{"formula": "monoclinic Bi₂Se₃O₁₀", "sg": "No. 15", "case": "Se-site Au (4-fold site), 1 in 6", "xc": "DFT (r2SCAN)", "calculated widest gap near the Fermi level [eV]": 2.329, "calculated gap between filled and empty levels [eV]": 0.152}
{"formula": "(0 0 1) monoclinic Sr₅Sn₂ surface", "sg": "No. 15", "case": "8.4 Å film", "xc": "vdW-DF-C09", "remark": "doubtful: it includes the strain energy of another functional's geometry", "surface energy [J/m²]": 0.82}
{"formula": "tetragonal ZrIn₂Al", "sg": "No. 139", "xc": "SCAN+rVV10", "density of states within about 0.2 eV of the Fermi level [states/eV per atom]": 0.323, "mean Fermi velocity [10⁵ m/s]": 6.810}
{"formula": "cubic Mn₂RhGa", "sg": "No. 216", "case": "neutral Rh vacancy, 32-atom cell", "xc": "N12", "remark": "not the ground state; doubtful", "density of states within about 0.4 eV of the Fermi level [states/eV per atom]": 0.761, "spin polarisation near the Fermi level [%]": 36.25, "net spin moment of the cell [μB]": 18.99, "largest spin moment on one atom [μB]": 3.359}
{"formula": "Ti2V2N", "sg": "P4/mmm", "xc": "DFT (r2SCAN)", "density of states within about 0.4 eV of the Fermi level [states/eV per atom]": 0.832, "shear modulus (Hill average) [GPa]": 88.14, "Young's modulus (Hill average) [GPa]": 230.7, "Poisson's ratio (Hill average)": 0.309, "longitudinal speed of sound in a polycrystal [km/s]": 7.723, "transverse speed of sound in a polycrystal [km/s]": 4.062}
{"formula": "(0 1 0) monoclinic Y₃RhNi surface", "sg": "No. 11", "case": "11.8 Å film", "xc": "hybrid DFT (HSE06)", "work function [eV]": 3.04}
{"formula": "(1 0 0) tetragonal ScRh₂Si surface", "sg": "No. 139", "case": "4.1 Å film", "xc": "hybrid DFT (HSE06)", "work function [eV]": 3.72}
{"formula": "trigonal Sn₃Ge₂Si₃", "sg": "No. 156", "case": "neutral interstitial Ge, 32-atom cell, from the pure elements", "xc": "DFT (r2SCAN)", "remark": "doubtful", "defect formation energy [eV]": 3.13}
{"formula": "orthorhombic Mg₂GeSiN₄", "sg": "No. 31", "case": "Si-site Bi, 1 in 4", "xc": "r2SCAN+rVV10", "net spin moment of the cell [μB]": 1, "largest spin moment on one atom [μB]": 0.251}
{"formula": "BaAu3Si", "sg": "P21/m", "case": "Pb substituting for Si, 1 in 6", "xc": "DFT (r2SCAN)", "substitution energy [eV]": 0.84}
{"formula": "(0 1 0) orthorhombic YbBr₂ surface", "sg": "No. 61", "case": "13.5 Å film", "xc": "DFT-PBEsol", "ionization potential [eV]": 4.37}
{"formula": "monoclinic Sc₂O₃", "case": "O-site Se (site 3 of 5), 1 in 27", "xc": "DFT (r2SCAN)", "substitution energy [eV]": 5.70}
{"formula": "rhombohedral InGa₂BAs₄", "sg": "No. 160", "case": "In-site Zn, 1 in 4", "xc": "AM05", "remark": "doubtful: it includes the strain energy of another functional's geometry", "substitution energy [eV]": -0.21}
{"formula": "NbWSi2C4", "sg": "P3m1", "case": "(11-20) surface, 6.3 Å film", "xc": "DFT (r2SCAN)", "density of states within about 0.2 eV of the Fermi level [states/eV per atom]": 0.176}
{"formula": "monoclinic Al₂SeSTe", "sg": "No. 9", "xc": "WC", "energy of formation [eV per atom]": -0.78}
{"formula": "cubic Mn₂CoAl", "sg": "No. 216", "case": "Mn-site Mg (next to 4 Co and 4 Mn), 1 in 16", "xc": "DFT (r2SCAN)", "remark": "doubtful: the run may have ended in a false, metastable or unconverged electronic or spin state", "net spin moment of the cell [μB]": 59, "largest spin moment on one atom [μB]": 3.620}
{"formula": "rhombohedral CaMgTi₂O₆", "sg": "No. 146", "case": "Mg-site Ag, 1 in 4", "xc": "HLE17", "net spin moment of the cell [μB]": 1, "largest spin moment on one atom [μB]": 0.320}
{"formula": "rhombohedral La₂NiCuO₆", "sg": "No. 148", "xc": "DFT (r2SCAN)", "density of states within about 0.2 eV of the Fermi level [states/eV per atom]": 0.289}
{"formula": "(101̄0) hexagonal Fe₂Si surface", "sg": "No. 189", "case": "16.7 Å film", "xc": "hybrid DFT (HSE06)", "work function [eV]": 4.64}
{"formula": "Hf3Ir2CuAl3", "sg": "P31m", "case": "Au substituting for Ir, 1 in 6", "xc": "hybrid DFT (HSE06)", "remark": "doubtful: it includes the strain energy of another functional's geometry", "substitution energy [eV]": 1.35}
{"formula": "monoclinic Zr₂S₃Te", "sg": "No. 12", "xc": "HSE06+D3(BJ)", "calculated widest gap near the Fermi level [eV]": 0.448, "calculated gap between filled and empty levels [eV]": 0.448}
{"formula": "orthorhombic Cd₃HgO₄", "sg": "No. 31", "xc": "DFT (r2SCAN)", "calculated band gap [eV]": 0.00}
{"formula": "tetragonal CrNbCN", "sg": "No. 123", "xc": "DFT-PBEsol", "lattice constant a [Å]": 3.075, "lattice constant c [Å]": 4.192}
{"formula": "tetragonal ScHf₂Pt₂", "sg": "No. 127", "case": "neutral Hf antisite on the Sc site, 30-atom cell", "xc": "DFT (r2SCAN)", "mean outward shift of the defect site's first shell of neighbours [Å]": -0.027, "largest shift of a host atom [Å]": 0.047}